Simulation summary

amorphous SiO₂ surface bearing 4.1 OH groups per nm², reaction O-H* + Hf(MeCp)2Me(OMe) → O-Hf(MeCp)2Me* + MeOH (Hf(MeCp)2Me(OMe) = methoxo(methyl)bis(methylcyclopentadienyl)hafnium) at a full inhibitor layer of bis(dimethylamino)dimethylsilane (bound by SiMe2(NMe2)2 + H* → SiC4H12N* + C2H7N; 2.1 per nm²), 1.45 nm² cell, gas at 10 Pa | transition-state theory on HSE06-D3(BJ)//r2SCAN+rVV10 (remark: not checked against measurements; one patch of a glass that a learned potential made; the slab has a lower form; with estimated vibrations) | log k (base 10, k in s⁻¹) for the surface reaction from the adsorbed state at 250 °C: -7.4
wurtzite GaN alloyed with In at 33.3% of the cation sites, (0001) film at +3% biaxial strain, one quasi-random Ga32In16N48 cell, uniform polarization reversal through the layered hexagonal structure | LDA (remark: not checked against measurements) | transition-state energy for polarization switching, relative to the initial polar state: 382.9 meV per formula unit | ΔE between final and initial polarization states, E_final − E_initial, with dopants kept on their original sites: 0.2 meV per formula unit | spontaneous polarisation along c, taken as half the switched charge: 114.9 μC cm⁻²
tetragonal (P42/nmc) ZrO₂ co-doped with 12.5 at.% Gd and 12.5 at.% Ta (cation basis), stress-free, one quasi-random Zr24Gd4Ta4O64 cell | LDA (remark: not checked against measurements) | ε∞ (mean): 5.51
gas-phase ion-pair formation e⁻ + ZrMeCl3 → ZrMeCl2⁺ + Cl⁻ + e⁻ | B2GP-PLYP-D3(BJ)//ωB97X-D3(BJ) (remark: not checked against measurements) | thermochemical reaction threshold ΔE(0 K): 8.94 eV
β-Si3N4(0001) with 6.0 NH2 and 6.0 NH per nm², W atom (in F5W; bonded to 5 F, and to N of the surface) of the adsorbed product of the step N-H* + WF6 → N-WF5* + HF, coverage 0.67 per nm² | r2SCAN on r2SCAN+rVV10 geometries (remark: the product may have lower forms) | initial-state Bader charge of W (no core hole): 3.19 e
Ru(0001), with a full layer of H in fcc hollows, C atom (in C11H24N3Zr, which has no bond to the surface; bonded to H, 2 C and Zr; one of 5 alike) of reacted ZrCp(NMe2)3 (turned into C11H24N3Zr (with H from the slab, with no bond to the surface)), coverage 0.99 per nm² | PBEsol ΔSCF on r2SCAN+rVV10 geometries (remark: not checked against measurements; other products may be lower; the hole is probably overscreened in this small cell; a charge-transfer final state, so the main line may lie higher) | core-level C 1s binding-energy shift (relative to C bonded to H, 2 C and Zr in gaseous ZrCp(NMe2)3, after adding the adsorbate-free surface's work function): 0.77 eV
stepped Si(001)-2x1:Cl surface, SB steps, rebonded edge structure, reaction SiH4(g) + Cl* → SiH3* + HCl(g) (exchange with a surface group; the two bonds swap partners) at a surface Si atom that is rebonded to a step, 4.73 nm² cell | ωB97M-V//r2SCAN+rVV10 with a CCSD(T) cluster correction (remark: not checked against measurements) | transition-state energy relative to the adsorbed state: 2.07 eV | ETS relative to separated reactants: 1.76 eV | reverse activation barrier measured from the adsorbed final state: 1.30 eV | maximum uphill energy along the full pathway through desorption, from any state to any later one: 2.07 eV
a-InGaZnO₄ at a low density of 5.53 g/cm³, Zn atom (neighbours O at 1.93, 2.02 and 2.06 Å; H at 1.82 Å; nearest metal Ga at 3.10 Å; 1.82 Å from the defect) at an O vacancy holding one H (charge +1; as H on metal; the missing O was bonded to 1 In, 1 Ga and 1 Zn; nearest metals Zn at 1.9 Å, In at 2.1 Å, Ga at 2.7 Å, Zn at 3.4 Å and Zn at 3.4 Å) | HSE06 on r2SCAN geometries (remark: such values missed their lab check; a learned potential made the glass; includes a lasting rearrangement of the glass) | ⁶⁷Zn quadrupolar coupling constant C_Q: -21.3 MHz | quadrupole asymmetry parameter η: 0.40
intermediate formed when TiI₄ undergoes gas-phase ligand exchange with AlCl₃ to yield TiClI₃ and AlCl₂I, singlet, with both the old and the new bonds | ωB97X-D3(BJ) | scissile Ti–I bond distance: 2.74 Å | Mayer bond order of the Ti–I bond broken in the reaction: 0.77 | scissile Al–Cl bond distance: 2.21 Å | Mayer bond order of the Al–Cl bond broken in the reaction: 0.78 | d(Ti–Cl) for the bond formed by the reaction: 2.51 Å | Mayer bond order (MBO) of the Ti–Cl bond created during the reaction: 0.57
reaction Mo(N(CH3)2)4* → Mo(CH3NCH2)(N(CH3)2)3* + H* on Mo(110) precovered with 9.1 NH per nm², 1.75 nm² cell | RPBE//rev-vdW-DF2 (remark: the layer rearranges into a higher form than its reference, and a lower one may exist) | transition-state energy referenced to the vapor-phase reactant: 3.49 eV | difference in gas-referenced transition-state energy between the covered and clean surfaces (covered − clean): 3.75 eV
gas-phase dissociative ionization e⁻ + ZnEt2(OMe2) → ZnEt(OMe2)⁺ + C2H5 + 2 e⁻ | PBE0-D3(BJ)//ωB97X-D3(BJ) (remark: not checked against measurements) | thermochemical reaction threshold ΔE(0 K): 7.91 eV
amorphous Al2O3 with 7.2 OH per nm², MoCl5 adsorbed on a full inhibitor layer of CF3C2H4SH (bound by CF3C2H4SH + OH* → C3H4SF3* + H2O; 2.7 per nm²), less one molecule per cell,, 1.11 nm² cell, gas at 10 Pa | transition-state theory on HSE06-D3(BJ)//r2SCAN+rVV10 (remark: not checked against measurements; one patch of a glass that a learned potential made; the slab has a lower form; with estimated vibrations) | log10 of the equilibrium fractional coverage by the intact molecule at 400 °C, ignoring reactions: -0.9